Calculated properties

tetragonal Sn₂AuInCu₂ in P4̄m2 / HISS / lowest optical phonon at the zone centre (negative if imaginary): 51.74 cm⁻¹